Crystal, Case, Method, Remark, Transition level above valence band of 4H-SiC (+1/0) [eV]
C_i near SiO2/4H-SiC on the polar (0001) and (0001̄) faces (model 3), "0.6 Å into the amorphous SiO2 from interface 2, the C face, (000-1), of 4H-SiC against SiO2, bonded to 1 C + 1 O at charge +2, bonded to 1 C + 1 H + 2 Si at charge -2", r2SCAN meta-GGA, one site in one model; includes a wider rearrangement of the stack; the defect moves or rebonds away from this site; not converged with the cell's size; the same calculation in HSE06 missed its lab check, 0.58